Calculated properties

When Nb3Se2 in I4/mmm is calculated with optB86b-vdW, the calculated band-gap energy is 0.00 eV.

We ran r2SCAN on Ga₂BeO₄ in P2₁/m and found that its theoretical density is 4.49 g/cm^3, its signed distance to the hull of all other phases (positive above) is 55 meV/atom and its crystal binding energy relative to isolated atoms is 5.26 eV/atom.

We ran r²SCAN+rVV10 on MnK₂Se₂ in Ibam and found that its Λ at κ_cum/κL = 0.5 (r2SCAN phonon BTE, 300 K) is 16.9 nm and its 4-phonon to total scattering rate ratio for heat-carrying modes (phonon BTE, r2SCAN, 300 K) is 12.8 %.

We ran r2SCAN on IrScGe in P6̄2m and found that its rigidity modulus is 96 GPa and its Young modulus is 243 GPa.

We ran MPB, on r²SCAN with the gap of HSE06 on Ta₂InBiO₈ in P1̄ and found that its minimum pitch between two waveguides at 450 nm is 596 nm.

We ran r²SCAN+U on CrAlZnO₄ in Imma and found that its formation enthalpy is -2.62 eV/atom.

We ran r²SCAN0 on Sr2AlTaO6 in P4/mmm and found that its average volume per atom is 11.8 Å3/atom.

When NbCu₂KSe₄ in Ama2 is calculated with r²SCAN+rVV10, the highest AO figure of merit for longitudinal acoustic waves is 232.74 10⁻¹⁵ s³/kg, the largest Brillouin scattering figure of merit n⁷p²/ρv is 2272.3 10⁻⁹ m² s/kg, the pressure derivative of the average refractive index (dn/dP) is 62.15 10⁻³ per GPa and the stress-optical constant C_max is 42.4 per TPa.